First-principles data

MACE-MPA-0 (machine-learned potential) predicts that B4P3N (space group Imm2) (remark: doubtful: it includes the strain energy of another functional's geometry) has a formation energy of -0.11 eV atom⁻¹.

DFT-PBEsol predicts that a (010) slab of CdNiF4 (thickness ≈ 10 Å, indexed as {110} in the underlying tetragonal cell, Br substituted for the outermost F) has an average nearest-neighbor distance of 2.092 angstrom, a geometric thickness (center to center of the outermost atoms) of 10.72 angstrom and a nearest-neighbour distance from a substitution site to the rest of the slab of 2.381 angstrom.

DFT-PBEsol predicts that Y3ScAl4O12 (space group Pm) has a static dielectric constant ε_0 of 18.1.

DFT-r2SCAN gives B substituting for Ge (site 5 of 5) in GeC (space group P3m1) (1 in 15) a cell length a of 3.194 angstrom, a lattice constant c of 13.09 angstrom, a mean dopant–neighbour distance over the 4 closest atoms of 1.758 angstrom and a relative variation of the volume per atom of -3.067 %.

PET-OMat-S (machine-learned potential) predicts that MgMnIn4Se7S (space group Cm) has a polycrystalline transverse sound velocity of 1.847 km s⁻¹ and a Θ_D (elastic) of 208.3 K.

SOGGA11 gives a Zn_Al center in MoSi2-type Au2Al (1 of 16 replaced) (remark: doubtful: it includes the strain energy of another functional's geometry) a ΔE_sub of 0.70 eV.

As measured, ZnTe (cubic, F-43m) has an electron affinity of 3.53 eV (298 K). HISS gives a two-dimensional (2D) nanosheet of zinc telluride (space group R-3m) (3-layer) an electron affinity of 3.70 eV.

DFT-HSE06 gives a (100) film of HfTiC2 (about 10 Å thick ({110} on the underlying cubic axes)) a computed E_g of 0.00 eV.

PET-OMat-S (machine-learned potential) gives the (010) surface of BaCaCdAs2 (space group Cmc21) (8.8 Å film) an E_surf of 0.53 J m⁻².

DFT-HSE06 predicts that the (0001) facet of Sc2Ni6Si (space group P-3m1) (15.9 Å thick) (remark: doubtful: it includes the strain energy of another functional's geometry) has an E_surf of 1.49 J m⁻².

DFT-PBEsol gives rubidium hexabromotitanate(IV) (space group Fm-3m) a bulk modulus of 14 GPa.

MACE-MPA-0 (machine-learned potential) gives a Fe_Mo center in MoNi5 (space group F-43m) (1 of 4 replaced) a ΔE_sub of 0.65 eV.

DFT-PBEsol predicts that CaMg3La2Pt4 (space group C222) has a formation energy of -0.80 eV atom⁻¹.

r2SCAN+SOC predicts that a neutral Cs vacancy in CsCu4S3 (space group P4/mmm) (32-atom cell) has a density of states N(E) averaged over approximately E_F ± 0.4 eV of 0.562 states/eV per atom.

DFT-r2SCAN gives Sc6ZnCd4Si (space group Amm2) a computed E_g of 0.00 eV.

DFT (LDA) predicts that Hg substituting for Cd (site 2 of 5) in Cd5ZnS3Te3 (space group Cm) (1 in 15) has a ΔE_sub of 0.72 eV.

DFT-r2SCAN gives C substituting for B (next to 1 As and 3 P) in B7P2As3Sb2 (space group R3m) (1 in 28) a cell length a of 3.433 angstrom, a lattice constant c of 58.76 angstrom, a mean dopant–neighbour distance over the 4 closest atoms of 2.076 angstrom and a relative variation of the volume per atom of -0.350 %.

DFT-PBEsol gives SrCoSeO6 (space group P312) a density of states N(E) averaged over approximately E_F ± 0.4 eV of 0.401 states/eV per atom, a spin polarization around the Fermi energy of -71.85 % and a max. atomic spin moment m_s of 0.664 μ_B.

DFT-PBEsol gives the (101) facet of Sc2HfIr3 (space group P4/mmm) (11.9 Å thick) a WF of 3.68 eV.

rVV10 predicts that HfZr2S2Te4 (space group Cm) has a density of states N(E) averaged over approximately E_F ± 0.4 eV of 0.287 states/eV per atom.

DFT-PBEsol gives a Na_i^× center in CsNa2P (space group Pmmn) (32-atom cell, μ_i = μ_i(pure element)) a formation energy of 1.19 eV.

DFT-r2SCAN gives a Cu_Ag center in BeAg2SnTe4 (space group I-42m) (1 of 8 replaced) a cell length a of 6.088 angstrom, a lattice constant c of 12.91 angstrom, a mean dopant–neighbour distance over the 4 closest atoms of 2.586 angstrom and a relative variation of the volume per atom of -1.455 %.

LAK predicts that Li2TaO3 (space group C2/m) (remark: doubtful: it includes the strain energy of another functional's geometry) has a formation energy of -2.63 eV atom⁻¹.

DFT-PBEsol predicts that Ag2GeS2Se (space group Cmc21) has a Θ_D (elastic) of 207.0 K.

DFT-PBEsol gives a Ru_Fe center (3-fold site) in Fe2SnBiO6 (space group R3) (1 of 8 replaced) (remark: not the ground state) a ΔE_sub of 0.91 eV.

DFT (LDA) predicts that the (0001) facet of Pd3Ni (space group P63/mmc) (4.4 Å thick) (remark: doubtful: it includes the strain energy of another functional's geometry) has an E_surf of 2.02 J m⁻².

DFT (LDA) gives the (110) facet of TaCoAl2 (space group P4/mmm) (6.0 Å thick) a net spin moment of 0.09 μB/atom.

HSEsol gives a Se_S center (next to 3 Ba, 2 Ca and 1 Sr) in Ba2SrCaS4 (space group P2/m) (6.25% Se doping) a computed largest gap near E_F of 2.908 eV and a computed energy gap between occupied and unoccupied states of 2.908 eV.

DFT-r2SCAN predicts that a neutral B vacancy in hP16-WB3 (space group P63/mmc) (48-atom cell) has an average displacement of first-nearest-neighbor atoms away from the defect site of 0.029 angstrom and a largest atomic shift in the host crystal of 0.123 angstrom.

DFT-r2SCAN gives the (001) facet of Ti2Nb3N5 (space group C2/m) (9.7 Å thick) a computed E_g of 0.00 eV.

DFT-PBEsol gives a Se_Sn^× center (next to 4 S and 2 Se) in a sheet of Sn3S2Se4 (27-atom simulation cell) a geometric thickness (center to center of the outermost atoms) of 3.257 angstrom, an average displacement of first-nearest-neighbor atoms away from the defect site of -0.037 angstrom and a largest atomic shift in the host crystal of 0.044 angstrom.

DFT-r2SCAN predicts that the (11-20) surface of CdHg4Se2Te3 (space group R3m) (9.0 Å film) (remark: doubtful: the cells may differ in a second way, such as a distortion that only some of them made, so their differences needn't come from the stated change) has a computed E_g of 1.02 eV.